Crystal  Symmetry  Method  Result
Hf₄Sn₂CN  #164  r²SCAN  plasma energy ħω_p 5.16 eV; r.m.s. Fermi speed 7.32 ×10⁵ m/s; product of electrical resistivity ρ and carrier mean free path λ 14.3 ×10⁻¹⁶ Ω m²; smallest principal plasma frequency 2.87 eV; Drude plasma energy (maximum over directions) 5.98 eV; figure of merit ρλ along the optimal transport axis 10.9 ×10⁻¹⁶ Ω m²
L21 Mn₂TiSi  -  r²SCAN  per-atom electron population of the occupied Mn(3d) states 6.0; barycentre of the filled part of the Mn 3d band referenced to the Fermi energy -2.09 eV; per-atom electron population of the occupied Ti(3d) states 3.1; barycentre of the filled part of the Ti 3d band referenced to the Fermi energy -2.29 eV; per-atom electron population of the occupied Si(3p) states 3.1; barycentre of the filled part of the Si 3p band referenced to the Fermi energy -4.35 eV
Cs3Mg2H7  I4/mmm  r²SCAN  V/N 17.7 A^3/atom
ZrCu2Zn3  P6/mmm  r²SCAN  Im ε_inter at ħω = 3 eV 11; Im ε_inter at ħω = 5 eV 11
TiNi₄Ir  #12  r²SCAN  formation energy -0.31 eV/atom
Na₂LiIrBr₆  #146  r2SCAN+rVV10  electron effective mass m* 3.80 m_0
Cd₂PoSe  #115  r2SCAN+rVV10  average net Bader charge per Cd atom 0.66 e; average net Bader charge per Po atom -0.50 e; average net Bader charge per Se atom -0.81 e
LaMgAl  P63/mmc  r²SCAN  nearest-neighbour La–Al distance 3.05 Å; nearest-neighbour spacing d(Mg–Mg) 3.27 Å